Relaxed structures from a DFT study of Se on As's site next to interstitial H in GaAs (F-43m)

They can include metastable forms, forms that only their symmetry keeps from distorting, and reference structures, such as a clean host or a free molecule. Many lattices were held, and may come from another functional. Learned potentials proposed many of the starting structures, and made any amorphous part.

A supercell with the defect (107 As, 108 Ga, 1 H and 1 Se atoms), relaxed in r2SCAN:
217
Lattice="0 0 -17.0037 17.0042 0 0 0 -17.0043 0" pbc="T T T"
Ga 11.326 -16.997 -16.996
Ga 5.673 -11.331 -17.001
Ga 16.997 -11.326 -16.996
Ga 2.837 -8.505 -17.002
Ga 5.672 -5.672 -17
Ga 11.331 -5.673 -17.001
Ga 8.505 -2.837 -17.002
Ga 16.491 -16.492 -16.49
As 7.085 -15.586 -15.586
As 12.741 -15.589 -15.588
H 15.559 -15.56 -15.556
As 4.257 -12.744 -15.586
As 9.916 -12.749 -15.586
As 15.589 -12.742 -15.588
As 1.42 -9.917 -15.585
As 7.087 -9.916 -15.586
As 12.749 -9.916 -15.586
As 4.253 -7.087 -15.588
As 9.916 -7.087 -15.586
As 15.586 -7.086 -15.586
As 7.087 -4.253 -15.588
As 12.744 -4.258 -15.586
As 1.418 -4.247 -15.599
As 4.247 -1.418 -15.599
As 9.916 -1.42 -15.585
As 1.502 -15.543 -15.544
As 15.543 -1.502 -15.544
Ga 0.012 -14.162 -14.162
Ga 5.667 -14.17 -14.169
Ga 11.333 -14.174 -14.173
Ga 2.832 -11.336 -14.161
Ga 8.501 -11.336 -14.168
Ga 14.174 -11.333 -14.173
Ga 0.001 -8.502 -14.168
Ga 5.67 -8.502 -14.167
Ga 11.336 -8.501 -14.168
Ga 2.84 -5.666 -14.176
Ga 8.502 -5.67 -14.167
Ga 14.17 -5.667 -14.169
Ga 0.011 -2.85 -14.152
Ga 5.666 -2.84 -14.176
Ga 11.335 -2.832 -14.161
Ga 2.85 -0.011 -14.152
Ga 8.502 -0.001 -14.168
Ga 14.162 -0.012 -14.162
As 7.083 -12.752 -12.751
As 12.756 -12.756 -12.756
As 4.253 -9.916 -12.752
As 9.92 -9.92 -12.752
As 1.417 -7.08 -12.756
As 7.085 -7.085 -12.751
As 12.752 -7.083 -12.751
As 9.916 -4.253 -12.752
As 4.25 -4.25 -12.754
As 7.079 -1.417 -12.756
As 4.257 -15.586 -12.744
As 9.915 -15.586 -12.749
As 15.588 -15.588 -12.742
As 1.415 -12.73 -12.731
As 15.586 -9.916 -12.749
As 15.586 -4.257 -12.744
As 1.414 -1.414 -12.746
As 12.73 -1.415 -12.731
Ga 5.672 -17.002 -11.33
Ga 16.996 -16.996 -11.326
Ga 2.832 -14.162 -11.336
Ga 8.501 -14.169 -11.335
Ga 14.174 -14.174 -11.332
Ga 0.002 -11.321 -11.321
Ga 5.667 -11.335 -11.334
Ga 11.341 -11.341 -11.34
Ga 2.834 -8.499 -11.337
Ga 8.504 -8.504 -11.335
Ga 14.169 -8.501 -11.335
Ga 5.668 -5.669 -11.336
Ga 11.335 -5.667 -11.334
Ga 17.002 -5.672 -11.33
Ga 2.833 -2.833 -11.336
Ga 8.499 -2.834 -11.337
Ga 14.161 -2.832 -11.336
Ga 11.321 -0.002 -11.321
As 1.42 -15.584 -9.917
As 7.086 -15.586 -9.916
As 12.749 -15.586 -9.916
As 4.252 -12.753 -9.916
As 9.92 -12.752 -9.92
As 15.586 -12.749 -9.916
As 1.419 -9.909 -9.909
As 7.085 -9.919 -9.919
As 12.752 -9.92 -9.92
As 4.252 -7.085 -9.92
As 9.919 -7.086 -9.919
As 15.586 -7.087 -9.915
As 1.417 -4.252 -9.919
As 7.085 -4.252 -9.92
As 12.753 -4.252 -9.916
As 4.252 -1.417 -9.919
As 9.908 -1.419 -9.909
As 15.584 -1.42 -9.917
Ga 2.836 -17.002 -8.505
Ga 0.001 -14.168 -8.502
Ga 5.67 -14.168 -8.502
Ga 11.335 -14.169 -8.501
Ga 2.834 -11.338 -8.499
Ga 8.504 -11.336 -8.503
Ga 14.169 -11.335 -8.501
Ga 0 -8.496 -8.496
Ga 5.669 -8.503 -8.503
Ga 11.336 -8.504 -8.503
Ga 2.834 -5.67 -8.505
Ga 8.503 -5.669 -8.503
Ga 14.168 -5.67 -8.502
Ga 5.67 -2.834 -8.505
Ga 11.338 -2.834 -8.499
Ga 17.002 -2.836 -8.505
Ga 8.496 0 -8.496
Ga 14.168 0 -8.502
As 4.253 -15.588 -7.087
As 9.915 -15.586 -7.087
As 15.586 -15.586 -7.086
As 1.417 -12.756 -7.08
As 7.085 -12.752 -7.085
As 12.751 -12.752 -7.083
As 4.252 -9.92 -7.085
As 9.919 -9.919 -7.085
As 15.586 -9.916 -7.087
As 1.419 -7.082 -7.082
As 7.086 -7.086 -7.086
As 12.752 -7.085 -7.085
As 4.255 -4.255 -7.09
As 9.92 -4.252 -7.085
As 15.588 -4.253 -7.087
As 1.417 -1.417 -7.09
As 7.082 -1.419 -7.082
As 12.756 -1.417 -7.08
Ga 5.671 -17.001 -5.671
Ga 11.331 -17.002 -5.672
Ga 2.84 -14.176 -5.666
Ga 8.502 -14.168 -5.669
Ga 14.169 -14.169 -5.667
Ga 5.669 -11.337 -5.668
Ga 11.335 -11.335 -5.666
Ga 17.002 -11.331 -5.672
Ga 2.835 -8.505 -5.669
Ga 8.503 -8.503 -5.668
Ga 14.168 -8.502 -5.67
Ga 5.67 -5.671 -5.67
Ga 11.336 -5.669 -5.668
Ga 17.001 -5.671 -5.671
Ga 2.838 -2.838 -5.684
Ga 8.505 -2.835 -5.669
Ga 14.176 -2.84 -5.666
Ga 0 0 -5.677
As 7.087 -15.588 -4.254
As 12.744 -15.586 -4.257
As 4.25 -12.754 -4.25
As 9.916 -12.753 -4.252
As 15.586 -12.744 -4.257
As 1.417 -9.919 -4.252
As 7.085 -9.92 -4.252
As 12.753 -9.917 -4.252
As 4.255 -7.09 -4.255
As 9.92 -7.085 -4.252
As 15.588 -7.087 -4.254
As 1.433 -4.261 -4.261
As 7.09 -4.255 -4.255
As 12.753 -4.25 -4.25
As 4.26 -1.433 -4.261
As 9.919 -1.417 -4.252
As 1.418 -15.598 -4.249
As 15.598 -1.418 -4.249
Ga 0.012 -14.153 -2.851
Ga 0.013 -2.86 -2.861
Ga 2.86 -0.013 -2.861
Ga 14.153 -0.012 -2.851
Ga 5.666 -14.177 -2.84
Ga 11.336 -14.162 -2.831
Ga 2.833 -11.336 -2.833
Ga 8.5 -11.338 -2.833
Ga 14.162 -11.336 -2.831
Ga -0.001 -8.505 -2.836
Ga 5.67 -8.505 -2.834
Ga 11.338 -8.5 -2.833
Ga 2.838 -5.684 -2.837
Ga 8.505 -5.67 -2.834
Ga 14.177 -5.667 -2.84
Ga 5.683 -2.838 -2.837
Ga 11.336 -2.833 -2.833
Ga 8.505 0.001 -2.836
As 15.547 -15.547 -1.504
As 4.248 -15.6 -1.419
As 9.917 -15.585 -1.42
As 7.08 -12.757 -1.417
As 1.414 -12.746 -1.414
As 12.733 -12.733 -1.414
As 4.252 -9.919 -1.418
As 9.91 -9.91 -1.418
As 15.585 -9.917 -1.42
As 1.418 -7.09 -1.418
As 7.083 -7.083 -1.419
As 12.756 -7.08 -1.417
As 4.261 -4.261 -1.432
As 9.919 -4.252 -1.418
As 15.599 -4.248 -1.419
Se 1.397 -1.397 -1.398
As 7.089 -1.418 -1.418
As 12.746 -1.415 -1.414
Ga 2.852 -14.153 -0.011
Ga 8.503 -14.169 0
Ga 14.165 -14.165 -0.011
Ga 11.323 -11.323 -0.001
Ga 8.498 -8.498 0.001
Ga 14.169 -8.503 0
Ga 0.001 -5.676 0
Ga 2.86 -2.86 -0.014
Ga 14.153 -2.852 -0.011
Ga 5.676 -0.001 0
